| Formula | System | Theory | Remark | ⁷¹Ga QCC (C_Q) [MHz] |
|---|---|---|---|---|
| glassy InGaZnO4 | Ga atom (bonded to 4 O; 2.54 Å from the defect) at an O vacancy holding two H (charge +2; as one H on metal and a hydroxyl; the missing O was bonded to 3 In and 1 Ga; nearest metals In at 2.1 Å, In at 2.2 Å, Ga at 2.3 Å, In at 2.4 Å and Ga at 3.4 Å) | LAK on r2SCAN geometries | such values missed their lab check; a learned potential made the glass; the sign means little, as η is near 1 | 20.8 |